DFT results

NiRuSb2Ti2 (I-42d, no. 122) by r2SCAN => pressure derivative of the band gap -1.9 meV/GPa, theoretical volumetric deformation potential of the energy gap 0.28 eV, theoretical direct band gap deformation potential ∂Eg,dir/∂ln V 0.15 eV, bulk modulus 148 GPa
Ce2S5Zr (Pnma, no. 62) by r2SCAN => pressure derivative of the band gap -27.5 meV/GPa, theoretical volumetric deformation potential of the energy gap 2.02 eV, theoretical direct band gap deformation potential ∂Eg,dir/∂ln V 2.02 eV, logarithmic volume derivative of the magnetic moment 0.12, bulk modulus 73.6 GPa
AcCsS2 (R-3m, no. 166) by r²SCAN+rVV10 => pressure derivative of the band gap -37.4 meV/GPa, theoretical volumetric deformation potential of the energy gap 1.43 eV, theoretical direct band gap deformation potential ∂Eg,dir/∂ln V 2.02 eV, bulk modulus 38.4 GPa
O16P4Sb3Sn (Pm, no. 6) by r2SCAN => pressure derivative of the band gap -42.5 meV/GPa, theoretical volumetric deformation potential of the energy gap 1.09 eV, theoretical direct band gap deformation potential ∂Eg,dir/∂ln V 0.60 eV, bulk modulus 25.6 GPa
AgInTe4Zn2 (I-42m, no. 121) by r²SCAN+rVV10 => pressure derivative of the band gap 72.9 meV/GPa, theoretical volumetric deformation potential of the energy gap -3.54 eV, theoretical direct band gap deformation potential ∂Eg,dir/∂ln V -3.54 eV, bulk modulus 48.5 GPa
B4Ba2S13Sr5 (C2/c, no. 15) by r2SCAN => pressure derivative of the band gap -54.9 meV/GPa, theoretical volumetric deformation potential of the energy gap 2.09 eV, theoretical direct band gap deformation potential ∂Eg,dir/∂ln V 1.97 eV, bulk modulus 38.1 GPa
CdHg4S5 (P3m1, no. 156) by r²SCAN+rVV10 => pressure derivative of the band gap 20.6 meV/GPa, theoretical volumetric deformation potential of the energy gap -1.27 eV, theoretical direct band gap deformation potential ∂Eg,dir/∂ln V -1.27 eV, bulk modulus 61.8 GPa
C2H9N4O5P (P-1, no. 2) by r²SCAN+rVV10 => pressure derivative of the band gap -93.6 meV/GPa, theoretical volumetric deformation potential of the energy gap 1.57 eV, theoretical direct band gap deformation potential ∂Eg,dir/∂ln V 1.55 eV, bulk modulus 16.8 GPa
Ag2CaF8Sn (P2/m, no. 10) by r2SCAN => pressure derivative of the band gap -40.1 meV/GPa, theoretical volumetric deformation potential of the energy gap 0.85 eV, theoretical direct band gap deformation potential ∂Eg,dir/∂ln V 0.93 eV, bulk modulus 21.1 GPa
C22H20Ag2F6N4O6S2 (P-1) by r²SCAN+rVV10 => pressure derivative of the band gap -77.5 meV/GPa, theoretical volumetric deformation potential of the energy gap 1.17 eV, theoretical direct band gap deformation potential ∂Eg,dir/∂ln V 1.10 eV, bulk modulus 15.1 GPa
CdCu2S2SiTe2 (C2, no. 5) by r2SCAN => pressure derivative of the band gap 55.8 meV/GPa, theoretical volumetric deformation potential of the energy gap -3.63 eV, theoretical direct band gap deformation potential ∂Eg,dir/∂ln V -3.63 eV, bulk modulus 65.1 GPa
LaLuO3 (R-3c, no. 167) by r2SCAN => pressure derivative of the band gap -9.8 meV/GPa, theoretical volumetric deformation potential of the energy gap 1.38 eV, theoretical direct band gap deformation potential ∂Eg,dir/∂ln V 1.24 eV, bulk modulus 141 GPa
C14H28N2O4 (P-1) by r²SCAN+rVV10 => pressure derivative of the band gap -33.0 meV/GPa, theoretical volumetric deformation potential of the energy gap 0.45 eV, theoretical direct band gap deformation potential ∂Eg,dir/∂ln V 0.46 eV, bulk modulus 13.7 GPa
AuCsI4O12 (C2, no. 5) by r2SCAN => pressure derivative of the band gap 16.4 meV/GPa, theoretical volumetric deformation potential of the energy gap -0.29 eV, theoretical direct band gap deformation potential ∂Eg,dir/∂ln V -0.42 eV, bulk modulus 17.8 GPa
Sb4SnTe7 (P-3m1, no. 164) by r²SCAN+rVV10 => pressure derivative of the band gap -126 meV/GPa, theoretical volumetric deformation potential of the energy gap 3.81 eV, theoretical direct band gap deformation potential ∂Eg,dir/∂ln V 3.81 eV, bulk modulus 30.2 GPa
Mn3Na2O7 (P-1, no. 2) by r²SCAN+U => pressure derivative of the band gap 30.0 meV/GPa, theoretical volumetric deformation potential of the energy gap -2.48 eV, theoretical direct band gap deformation potential ∂Eg,dir/∂ln V -2.40 eV, logarithmic volume derivative of the magnetic moment 0.29, bulk modulus 82.5 GPa
cubic perovskite F3HgRb by r2SCAN => pressure derivative of the band gap -9.4 meV/GPa, theoretical volumetric deformation potential of the energy gap 0.57 eV, theoretical direct band gap deformation potential ∂Eg,dir/∂ln V -6.86 eV, bulk modulus 60.5 GPa
C6H8BrNO (P21/c, no. 14) by r²SCAN+rVV10 => pressure derivative of the band gap -116 meV/GPa, theoretical volumetric deformation potential of the energy gap 1.92 eV, theoretical direct band gap deformation potential ∂Eg,dir/∂ln V 1.50 eV, bulk modulus 16.6 GPa
GeO4Sn (Cmmm, no. 65) by r2SCAN => pressure derivative of the band gap 52.3 meV/GPa, theoretical volumetric deformation potential of the energy gap -11.8 eV, theoretical direct band gap deformation potential ∂Eg,dir/∂ln V -11.8 eV, bulk modulus 226 GPa
LaO8RbW2 (C2/m, no. 12) by r2SCAN => pressure derivative of the band gap 14.1 meV/GPa, theoretical volumetric deformation potential of the energy gap -1.31 eV, theoretical direct band gap deformation potential ∂Eg,dir/∂ln V -0.96 eV, bulk modulus 93.0 GPa
Fe8GeSi3Ti4 (R-3m, no. 166) by r2SCAN => pressure derivative of the band gap 3.6 meV/GPa, theoretical volumetric deformation potential of the energy gap -0.89 eV, bulk modulus 246 GPa
Cu3K2O12Se4 (P-1, no. 2) by r2SCAN => pressure derivative of the band gap -23.0 meV/GPa, theoretical volumetric deformation potential of the energy gap 0.53 eV, theoretical direct band gap deformation potential ∂Eg,dir/∂ln V 0.45 eV, logarithmic volume derivative of the magnetic moment 0.04, bulk modulus 23.0 GPa
C10H8Hg2N6S4 (C2/c) by r²SCAN+rVV10 => pressure derivative of the band gap -56.3 meV/GPa, theoretical volumetric deformation potential of the energy gap 0.81 eV, theoretical direct band gap deformation potential ∂Eg,dir/∂ln V 0.81 eV, bulk modulus 14.4 GPa
NdS6Tm3 (P21/m, no. 11) by r2SCAN (remark: 4f levels left out) => pressure derivative of the band gap -36.5 meV/GPa, theoretical volumetric deformation potential of the energy gap 2.93 eV, theoretical direct band gap deformation potential ∂Eg,dir/∂ln V 2.93 eV, bulk modulus 80.3 GPa
Ba3Zn5Sc2O11 (F-43m) by r2SCAN => pressure derivative of the band gap 15.7 meV/GPa, theoretical volumetric deformation potential of the energy gap -1.80 eV, theoretical direct band gap deformation potential ∂Eg,dir/∂ln V -1.80 eV, bulk modulus 114 GPa
B2BaBe2F2O6Zn (P-3, no. 147) by r2SCAN => pressure derivative of the band gap 82.1 meV/GPa, theoretical volumetric deformation potential of the energy gap -7.39 eV, theoretical direct band gap deformation potential ∂Eg,dir/∂ln V -6.74 eV, bulk modulus 90.0 GPa
Ba2S4SnSr (Imma, no. 74) by r²SCAN+rVV10 => pressure derivative of the band gap -107 meV/GPa, theoretical volumetric deformation potential of the energy gap 5.52 eV, theoretical direct band gap deformation potential ∂Eg,dir/∂ln V 1.66 eV, bulk modulus 51.5 GPa
AlTaO4 (I41/a) by r2SCAN => pressure derivative of the band gap 6.4 meV/GPa, theoretical volumetric deformation potential of the energy gap -1.63 eV, theoretical direct band gap deformation potential ∂Eg,dir/∂ln V -0.89 eV, bulk modulus 253 GPa
CdCl3H4N (Pnma, no. 62) by r²SCAN+rVV10 => pressure derivative of the band gap 48.5 meV/GPa, theoretical volumetric deformation potential of the energy gap -1.23 eV, theoretical direct band gap deformation potential ∂Eg,dir/∂ln V -1.61 eV, bulk modulus 25.4 GPa
KLi3GeO4 (P-1) by r2SCAN => pressure derivative of the band gap 64.3 meV/GPa, theoretical volumetric deformation potential of the energy gap -4.35 eV, theoretical direct band gap deformation potential ∂Eg,dir/∂ln V -4.34 eV, bulk modulus 67.7 GPa
Cr2GeMnS6 (R3, no. 146) by r2SCAN => pressure derivative of the band gap 5.7 meV/GPa, theoretical volumetric deformation potential of the energy gap -0.52 eV, theoretical direct band gap deformation potential ∂Eg,dir/∂ln V 0.98 eV, logarithmic volume derivative of the magnetic moment 0.50, bulk modulus 91.7 GPa
CuF6Sn (P-1, no. 2) by r2SCAN => pressure derivative of the band gap -6.6 meV/GPa, theoretical volumetric deformation potential of the energy gap 0.15 eV, theoretical direct band gap deformation potential ∂Eg,dir/∂ln V 0.13 eV, logarithmic volume derivative of the magnetic moment -0.03, bulk modulus 23.2 GPa